Simulation summary

Within r2SCAN+D3(BJ), P substituting for Te (site 2 of 3) in Hf2STe3 (space group Pm) (1 in 12) is found to have a DOS near E<sub>F</sub> (about ±0.4 eV) of 0.198 states/eV per atom.
In substituting for Pt in WPt2 (space group Immm) (25% In) was studied in r2SCAN+SOC, where its DOS near E<sub>F</sub> (about ±0.4 eV) equals 0.610 states/eV per atom.
Within r2SCAN, Ga substituting for Nb in D022 NbPd3 (space group I4/mmm) (1 in 9) is found to have a DOS near E<sub>F</sub> (about ±0.4 eV) of 0.461 states/eV per atom.
Neutral Sn<sub>Nb</sub> (site 5 of 6) in Nb<sub>14</sub>PtSn (space group #65) (32-atom cell) was studied in LDA, where its DOS near E<sub>F</sub> (about ±0.4 eV) equals 0.937 states/eV per atom.
A neutral S vacancy (next to 6 Y) in MgY2S3 (space group P-3m1) (24-atom cell) was studied in TM, where its DOS near E<sub>F</sub> (about ±0.4 eV) equals 0.348 states/eV per atom.
Within r2SCAN, neutral Ar<sub>i</sub> in Ba<sub>5</sub>InGa<sub>2</sub> (space group #140) (32-atom cell) is found to have a DOS near E<sub>F</sub> (about ±0.4 eV) of 0.952 states/eV per atom.
Within LDA, MoCr<sub>4</sub>Pt (space group #216) is found to have a DOS near E<sub>F</sub> (about ±0.4 eV) of 0.950 states/eV per atom.
CuCoNiS4 (space group Imma) was studied in HSE06, where its DOS near E<sub>F</sub> (about ±0.4 eV) equals 0.131 states/eV per atom.
Within r2SCAN, a neutral Sc vacancy (10-fold site) in Sc4Ir2In (space group R-3m) (49-atom cell) is found to have a DOS near E<sub>F</sub> (about ±0.4 eV) of 0.602 states/eV per atom.
O<sub>N</sub> in W<sub>2</sub>NCl<sub>8</sub> (space group #2) (1 in 4) was studied in r2SCAN, where its DOS near E<sub>F</sub> (about ±0.4 eV) equals 0.519 states/eV per atom.
HfPd<sub>6</sub>Ag (space group #123) was studied in vdW-DF2, where its DOS near E<sub>F</sub> (about ±0.4 eV) equals 0.766 states/eV per atom.
Within PBEsol, Zr<sub>Sc</sub> in Sc<sub>2</sub>HfRh<sub>9</sub> (space group #123) (1 in 8) is found to have a DOS near E<sub>F</sub> (about ±0.4 eV) of 0.937 states/eV per atom.
Within HSE12s, Sc<sub>2</sub>ZnGa (space group #123) is found to have a DOS near E<sub>F</sub> (about ±0.4 eV) of 0.480 states/eV per atom.
Ti<sub>5</sub>MoZn<sub>4</sub> (space group #123) was studied in HSE06, where its DOS near E<sub>F</sub> (about ±0.4 eV) equals 0.548 states/eV per atom.
Within PBEsol, Ga<sub>Al</sub> in TiRhCuAl (space group #216) (1 in 8) is found to have a DOS near E<sub>F</sub> (about ±0.4 eV) of 0.692 states/eV per atom.
Al<sub>In</sub> (next to 8 In, 2 La and 2 Y) in LaYIn<sub>6</sub> (space group #123) (1 in 24) was studied in HSE06, where its DOS near E<sub>F</sub> (about ±0.4 eV) equals 0.387 states/eV per atom.
Hg<sub>Ag</sub> (next to 10 Ag and 2 Al) in Ag<sub>2</sub>Al (space group #10) (1 in 16) was studied in LDA, where its DOS near E<sub>F</sub> (about ±0.4 eV) equals 0.259 states/eV per atom.
Cd<sub>Ga</sub> in Y<sub>3</sub>NiIn<sub>2</sub>Ga<sub>3</sub> (space group #157) (1 in 9) was studied in LDA, where its DOS near E<sub>F</sub> (about ±0.4 eV) equals 0.423 states/eV per atom.
A neutral Sn-on-As antisite in Sn3Sb2As (space group I4/mmm) (30-atom cell) was studied in HSE03, where its DOS near E<sub>F</sub> (about ±0.4 eV) equals 0.409 states/eV per atom.
Au<sub>Cu</sub> in CoNiCuAl<sub>2</sub> (space group #156) (1 in 6) was studied in r2SCAN, where its DOS near E<sub>F</sub> (about ±0.4 eV) equals 0.577 states/eV per atom.
Within r2SCAN, a neutral Ba vacancy in BaZn3Ga (space group I4mm) (25-atom cell) is found to have a DOS near E<sub>F</sub> (about ±0.4 eV) of 0.491 states/eV per atom.
Neutral P<sub>V</sub> in CrVO4-type PVO<sub>4</sub> (space group #63) (36-atom cell) was studied in PBEsol (remark: not the ground state), where its DOS near E<sub>F</sub> (about ±0.4 eV) equals 0.381 states/eV per atom, its spin polarization near the Fermi level equals 99.99 %, its M<sub>tot</sub> per cell equals 10 μ_B and its maximum spin magnetic moment on a single atom equals 1.643 μ_B.
Hf substituting for Ta (site 4 of 4) in Ta4Cr2C3 (space group P3m1) (1 in 16) was studied in GAM, where its DOS near E<sub>F</sub> (about ±0.4 eV) equals 0.462 states/eV per atom.
Within LDA, ZrSnTe10 (space group Amm2) is found to have a DOS near E<sub>F</sub> (about ±0.4 eV) of 0.424 states/eV per atom.
Within HSE06, Ga<sub>Si</sub> (site 2 of 3) in BaSi<sub>6</sub> (space group #63) (1 in 36) is found to have a DOS near E<sub>F</sub> (about ±0.4 eV) of 0.228 states/eV per atom.
A neutral Cu interstitial in MnIn2SnO6 (space group R-3) (30-atom cell) was studied in r2SCAN+rVV10 (remark: not the ground state), where its DOS near E<sub>F</sub> (about ±0.4 eV) equals 0.050 states/eV per atom, its spin polarization near the Fermi level equals -8.38 %, its M<sub>tot</sub> per cell equals 14.98 μ_B and its maximum spin magnetic moment on a single atom equals 4.405 μ_B.
Neutral V<sub>W</sub> in TaWMoP<sub>3</sub> (space group #146) (24-atom cell) was studied in HSE06, where its DOS near E<sub>F</sub> (about ±0.4 eV) equals 0.270 states/eV per atom.
Within PBEsol, ordered Ta<sub>0.4375</sub>Nb<sub>0.5625</sub> (space group #221) is found to have a DOS near E<sub>F</sub> (about ±0.4 eV) of 1.373 states/eV per atom.
Ru<sub>5</sub>CoAl<sub>6</sub> (space group #123) was studied in r2SCAN+SOC, where its DOS near E<sub>F</sub> (about ±0.4 eV) equals 0.672 states/eV per atom.
Y<sub>3</sub>NiZn<sub>2</sub>Al<sub>3</sub> (space group #189) was studied in PBEsol, where its DOS near E<sub>F</sub> (about ±0.4 eV) equals 0.668 states/eV per atom.
Ti<sub>3</sub>Si (space group #223) was studied in PBEsol, where its DOS near E<sub>F</sub> (about ±0.4 eV) equals 1.405 states/eV per atom.
Within LDA, SrPdPO5 (space group C2/c) is found to have a DOS near E<sub>F</sub> (about ±0.4 eV) of 0.498 states/eV per atom.